Ni₂CuSn [Ama2], (100)-oriented surface, 8.6 Å thick film by RPBE -> work function φ 4.37 eV
TaW, (100) surface slab, t ≈ 10 Å, outermost Ta atoms replaced with Mo by GGA-PBEsol (remark: doubtful) -> density of states within about 0.2 eV of the Fermi energy 1.496 states/eV per atom
CoCuAl₂ [P4/mmm], (110)-oriented surface, 12.2 Å thick film by GGA-PBE -> magnetic moment per atom 0.10 Bohr magnetons per atom
3R-MoSe₂, isolated sheet, layer count 4 by rev-vdW-DF2 -> directionally averaged hole effective mass (harmonic mean) 1.018 m₀
C15 HfZn₂, neutral zinc-on-hafnium antisite (Zn_Hf), 24-site supercell by PW91 -> density of states within about 0.4 eV of the Fermi energy 0.712 states/eV per atom
HfZrO4 [Cmmm], (100) surface, 3.4 Å film by GGA-PBEsol -> work function φ 5.85 eV
Zr2CS MAX phase [P63/mmc], (11-20) surface, 5.1 Å film by LDA -> work function φ 3.79 eV
monoclinic ZrO2 [P21/c], (001) surface, 10.6 Å film by LDA -> electron affinity (EA) 3.69 eV [experiment: ZrO2 (phase not stated): electron affinity = 2.5 eV]
B27 TiSi, (001)-oriented surface, 5.0 Å thick film by WC -> density of states within about 0.2 eV of the Fermi energy 1.198 states/eV per atom
NiAs, (112̄0) surface slab, t ≈ 7 Å, outermost Ni atoms replaced with Cr by GGA-PBEsol -> magnetic moment per atom 0.28 Bohr magnetons per atom
W2ReS5Se, sheet by MACE-MPA-0 (machine-learned potential) -> ΔHf -0.64 eV per atom
beta-FeB [Pnma], (001) surface, 6.0 Å film by CHGNet 0.3.0 (machine-learned potential) -> surface energy 1.72 J/m²
TiGeSi [C2/c], (001)-oriented surface, 4.3 Å thick film by GGA-PBEsol -> nearest-neighbor distance averaged over all atoms 2.504 Å, distance between the top and bottom atomic planes of the slab 2.403 Å, shortest interatomic distance d_min 2.405 Å
ZrCuSiAs [P4/nmm], (100)-oriented surface, 3.6 Å thick film by optB88-vdW -> work function φ 4.70 eV
B2NP [Cm] by GFN1-xTB (tight binding) -> volume 9.8 Å^3/atom
calcite-type GaBO3 [R-3c], Ge substituting for B, 1 in 8 by r²SCAN -> computed widest gap in the density of states around EF 3.180 eV, computed energy separation between the highest filled and lowest empty states 0.694 eV